Crystal	Symmetry	System	Method	Remark	Result
triclinic MoW5Ta2N8	P1	Cl at the N position (ClN) (site 8 of 8), substituted fraction x = 1/16	r²SCAN	doubtful: the cells may differ in a second way, such as a distortion that only some of them made, so their differences needn't come from the stated change	electronic DOS in a window of about ±0.4 eV centered on the Fermi energy 0.351 states/eV per atom
triclinic Sn6InCuAu4	P1	-	optB88-vdW	-	electronic DOS in a window of about ±0.4 eV centered on the Fermi energy 0.398 states/eV per atom
A15 Nb3Al	Pm-3n	-	OFR2	-	electronic DOS in a window of about ±0.4 eV centered on the Fermi energy 1.290 states/eV per atom
tetragonal Co4TaSc3	P4/mmm	Fe at the Co position (FeCo) (8-fold site), substituted fraction x = 1/16	PBEsol	doubtful	electronic DOS in a window of about ±0.4 eV centered on the Fermi energy 0.733 states/eV per atom; total spin moment ms of the cell 5.339 μ_B; maximum local spin moment 0.561 μ_B
ZrRh2Cu	P4/mmm	neutral Rh vacancy, 32-atom cell	SOGGA	doubtful	electronic DOS in a window of about ±0.4 eV centered on the Fermi energy 0.759 states/eV per atom
alpha-Nb2C	Pnma	vanadium at the Nb position (site 2 of 2), substituted fraction x = 1/16	r²SCAN	-	electronic DOS in a window of about ±0.4 eV centered on the Fermi energy 0.393 states/eV per atom
trigonal Nb2V2C3Si	P3m1	Ti at the vanadium position (Ti_V) (site 3 of 4), 8.33% Ti substitution	r²SCAN	-	electronic DOS in a window of about ±0.4 eV centered on the Fermi energy 0.510 states/eV per atom
tetragonal PtCoCa2N	P4/mmm	neutral vacancy on the N sublattice (VN), 30-atom host supercell	r2SCAN+rVV10	doubtful: the cells may be in different spin or electronic states, so their differences needn't come from the stated change	electronic DOS in a window of about ±0.4 eV centered on the Fermi energy 0.474 states/eV per atom
hexagonal Y5Ge3	P63/mcm	-	MS-B86bl	-	electronic DOS in a window of about ±0.4 eV centered on the Fermi energy 0.566 states/eV per atom
hexagonal Ga3Ta2Hf3	P63/mcm	Si at the Ga position (SiGa), substituted fraction x = 1/12	PBEsol	-	electronic DOS in a window of about ±0.4 eV centered on the Fermi energy 0.515 states/eV per atom
Zr3PtNiAuZn3	P3	neutral Au-on-Zn antisite, 27-atom cell	r²SCAN	-	electronic DOS in a window of about ±0.4 eV centered on the Fermi energy 0.582 states/eV per atom
WNi9Sn2	P4/mmm	Cd substituting for Sn, 1 in 8	r²SCAN	-	electronic DOS in a window of about ±0.4 eV centered on the Fermi energy 0.719 states/eV per atom
Zr3GeS2Se6	P1	-	LDA	-	electronic DOS in a window of about ±0.4 eV centered on the Fermi energy 0.349 states/eV per atom
tetragonal AlPd4Mg3	I4/mmm	neutral Al-on-Pd antisite defect (AlPd), 32-atom host supercell	r2SCAN+rVV10	-	electronic DOS in a window of about ±0.4 eV centered on the Fermi energy 0.338 states/eV per atom
MnCrFe4Pt2Pd4	P-1	-	r²SCAN	-	electronic DOS in a window of about ±0.4 eV centered on the Fermi energy 0.723 states/eV per atom; degree of spin polarisation around EF -21.96 %; maximum local spin moment 3.944 μ_B
tetragonal Pd4ScBa2Sb3	P-4m2	-	r2SCAN-L	-	electronic DOS in a window of about ±0.4 eV centered on the Fermi energy 0.573 states/eV per atom
trigonal Ag3Co5	P3m1	-	LAK	-	electronic DOS in a window of about ±0.4 eV centered on the Fermi energy 0.646 states/eV per atom; degree of spin polarisation around EF -62.74 %; maximum local spin moment 2.105 μ_B
Sc4C2Bi	R-3m	-	vdW-DF-C09	-	electronic DOS in a window of about ±0.4 eV centered on the Fermi energy 0.614 states/eV per atom
hexagonal Ta3MgB8	P6/mmm	neutral H interstitial (H_i), 48-atom host supercell	PBEsol	-	electronic DOS in a window of about ±0.4 eV centered on the Fermi energy 0.213 states/eV per atom
orthorhombic SnGa3La4	Pmm2	Cd at the Ga position (CdGa) (site 1 of 3), substituted fraction x = 1/12	r²SCAN	-	electronic DOS in a window of about ±0.4 eV centered on the Fermi energy 0.895 states/eV per atom
hexagonal GaPdMg	P-62m	-	r2SCAN-L	-	electronic DOS in a window of about ±0.4 eV centered on the Fermi energy 0.364 states/eV per atom
Pd3Sn4	C2/m	-	r²SCAN	-	electronic DOS in a window of about ±0.4 eV centered on the Fermi energy 0.347 states/eV per atom
tetragonal ZnRh9Nb2	P4/mmm	-	HSEsol	-	electronic DOS in a window of about ±0.4 eV centered on the Fermi energy 0.507 states/eV per atom
monoclinic Sn2Ge3	Cm	neutral vacancy on the Sn sublattice (VSn) (site 4 of 4), 30-atom host supercell	LDA	-	electronic DOS in a window of about ±0.4 eV centered on the Fermi energy 0.250 states/eV per atom